Calculated properties

[HSE06 on r2SCAN geometries] a-InGaZnO4 (low density, 5.24 g/cc), Ga atom (neighbours O at 1.85, 1.87, 1.96 and 2.11 Å; H at 1.61 Å; nearest metal Ga at 2.72 Å; 1.61 Å from the defect) at interstitial H (charge -1; as H on metal; nearest metals Ga at 1.6 Å, Ga at 1.8 Å, Ga at 2.6 Å, Zn at 2.7 Å and Zn at 3.4 Å) (remark: such values missed their lab check; a learned potential made the glass; usually not the lowest form at this charge): ⁷¹Ga QCC (C_Q) = -23.1 MHz, quadrupolar asymmetry parameter ηQ = 0.22
[DFT-r2SCAN] amorphous Ga2O3 (a-Ga2O3), Ga atom (bonded to 4 O; 3.50 Å from the defect) at an O vacancy (charge +2; the missing O was bonded to 3 Ga; nearest metals Ga at 2.3 Å, Ga at 2.4 Å, Ga at 2.7 Å, Ga at 3.0 Å and Ga at 3.3 Å) (remark: such values missed their lab check; a learned potential made the glass): ⁷¹Ga QCC (C_Q) = 32.0 MHz, quadrupolar asymmetry parameter ηQ = 0.16